PBEsol run on Al (space group Fm-3m), [010] step on the (100) surface, non-reconstructed (701) vicinal slab, 1 ML step height, 14.1 Å terrace width (remark: such dipoles came out smaller than the few measured ones) finished: step dipole moment per period (positive if it lowers the work function) = 0.090 D
r²SCAN+rVV10 on rescaled PBEsol geometries run on CoSi2, open [11-2] step on the (111) surface, fluorite structure, unreconstructed, full Si-Co-Si trilayer termination, stoichiometric single-layer step on vicinal (375), terrace width 9.4 Å, second most stable edge in PBEsol at midpoint chemical potentials, lowest-coordinated edge atom 5-fold Si (remark: such dipoles came out smaller than the few measured ones) finished: step dipole moment per period (positive if it lowers the work function) = 0.475 D
LDA on rescaled PBEsol geometries run on NiSi2, type-B ledge (close-packed, with a triangular microfacet as its riser) on the (111)-oriented surface, C1 (fluorite) structure, non-reconstructed stepped (331) surface, whole Si-Ni-Si sandwich outermost, stoichiometric one-layer steps between 7.7 Å terraces, energetically most favourable edge in PBEsol halfway between the chemical potential limits, edge coordination down to 6 at Ni (remark: such dipoles came out smaller than the few measured ones) finished: step dipole moment per period (positive if it lowers the work function) = -0.154 D
PBEsol run on Rh (space group Fm-3m), [010] step on the (100) surface, non-reconstructed (401) vicinal slab, 1 ML step height, 7.5 Å terrace width (remark: such dipoles came out smaller than the few measured ones) finished: step dipole moment per period (positive if it lowers the work function) = 0.228 D
r²SCAN+rVV10 on rescaled PBEsol geometries run on Co (space group P63/mmc), open step along [1-100] on the (0001) surface, unreconstructed, one layer high, from the vicinal (1 1 -2 10) surface with terraces 6.1 Å wide, mean of two alternating steps (remark: such dipoles came out smaller than the few measured ones) finished: step dipole moment per period (positive if it lowers the work function) = 0.380 D
RPBE on rescaled PBEsol geometries run on Ru (space group P6_3/mmc), [-12-10] step on the (10-10) surface, (20-21) vicinal slab, no reconstruction, step height 1 layer, terrace width 8.5 Å, short first interlayer spacing on the terrace, second-lowest-energy step-edge termination (PBEsol), minimum coordination number 6 at Ru (remark: such dipoles came out smaller than the few measured ones) finished: step dipole moment per period (positive if it lowers the work function) = 0.284 D
PBEsol run on Mo (space group Im-3m), [1-10] step on the (110) surface, non-reconstructed (9 9 -2) vicinal slab, 1 ML step height, 14.1 Å terrace width (remark: such dipoles came out smaller than the few measured ones) finished: step dipole moment per period (positive if it lowers the work function) = 0.348 D
r²SCAN+rVV10 on rescaled PBEsol geometries run on Ta (space group Im-3m), [001] step on the (110) surface, non-reconstructed (750) vicinal slab, 1 ML step height, 13.9 Å terrace width (remark: such dipoles came out smaller than the few measured ones) finished: step dipole moment per period (positive if it lowers the work function) = 0.509 D